MoCp(CO)2(NO)/O₃/H₂ thermal ALD process for Mo on Mo(321), doses: 10 Pa for 2 s then 100 Pa for 10 s then 100 Pa for 10 s, with 5 s purges / a mean-field microkinetic model on optB88-vdW//rev-vdW-DF2 (worse than guessing on published processes) (remark: this model missed its lab check; every site acts as a step edge in the model; the model has no sink for the precursor's carbon, so any that stays limits growth; saturation is unsure, as dense layers rebuild the surface; self-limited growth) / net growth per cycle (GPC) of Mo at 400 °C 5.0 atoms/nm²
thermal ALD of MoSi₂ on Si-terminated tetragonal MoSi₂(112) using MoI₄, Si₂Cl₆ and H₂ in sequence, doses: 10 Pa for 2 s then 100 Pa for 10 s then 100 Pa for 10 s, with 5 s purges / a mean-field microkinetic model on rev-vdW-DF2 (worse than guessing on published processes) (remark: this model missed its lab check; growth from the precursor alone may be false; unlimited, CVD-like growth from an endless supply of gas, off the film's composition, with solid MoI2 favoured; not yet steady) / net growth per cycle (GPC) of Mo at 300 °C 0.29 atoms/nm² / net growth per cycle (GPC) of Si at 300 °C -0.0054 atoms/nm²
three-step thermal ALD of Mo₃Si with MoBr₄, Si₂Cl₆ and H₂ pulses, in that order, on Si-terminated Mo₃Si(110), doses: 10 Pa for 2 s then 100 Pa for 10 s then 100 Pa for 10 s, with 5 s purges / a mean-field microkinetic model on rev-vdW-DF2 (worse than guessing on published processes) (remark: this model missed its lab check; growth from the precursor alone may be false; self-limited growth; the amount may depend on the film's assumed reach) / net growth per cycle (GPC) of Mo at 200 °C 2.0 atoms/nm² / net growth per cycle (GPC) of Si at 200 °C 0.52 atoms/nm² / net growth per cycle (GPC) of Mo at 300 °C 3.6 atoms/nm² / net growth per cycle (GPC) of Si at 300 °C 0.92 atoms/nm²